DFT (r2SCAN) gives Y3SeS2 (Immm) (remark: doubtful: it includes the strain energy of another functional's geometry) an YS–YSe mixing energy (Fm-3m endmembers as reference) of 8.552 meV per atom.